DFT results

| Formula | Space group | Case | Method | Ionization potential (IP) [eV] |
|---|---|---|---|---|
| Si2GeSn(11-20) | P3m1, No. 156 | 8.1 Å film with H-terminated surfaces | PBE | 4.6 |
| alpha-As2Se3 | - | 2D sheet, 3L | r2SCAN+rVV10 | 5.6 |
| InBP2(11-20) | R3m, No. 160 | film 3.6 angstroms in thickness | r2SCAN | 5.5 |
| cubic BAs(110) | - | film 11.8 angstroms in thickness | PBEsol | 5.1 |
| SnPtS2Se2 | P2/m, No. 10 | 2D sheet, layer count 1 | r2SCAN+rVV10 | 6.3 |
| monoclinic ZrO2 | P21/c | (010) surface, 5.2 Å film | r2SCAN | 4.0 |
| MgZrN2 | R-3m | (11-20) surface, 9.7 Å film | PBE | 3.9 |
| CaGeN2(110) | I-42d, No. 122 | film 3.8 angstroms in thickness | HSE06@PBE | 5.2 |
| Pb3SSeTe(100) | I4mm, No. 107 | film 6.5 angstroms in thickness | PBE | 4.4 |
| 2H-SiGe(11-20) | - | 9.9 Å film with H-terminated surfaces | LDA | 4.7 |
| β-Ge3N4 | P63/m | (0001) surface, 6.2 Å film | PBE | 6.2 |
| α-Sn(110) | Fd-3m, No. 227 | 11.7 Å film with H-terminated surfaces | PBE | 4.5 |
| wurtzite MgTe(10-10) | - | film 4.0 angstroms in thickness | WC | 5.8 |
| rocksalt SrO(001) | - | film 7.7 angstroms in thickness | PBE+D4 | 3.5 |
| InAlAsSb(11-20) | P3m1, No. 156 | film 8.6 angstroms in thickness | HSEsol | 5.5 |
| CdHgZnSe3 | P3m1 | (11-20) surface, 4.2 Å film | PW91 | 5.7 |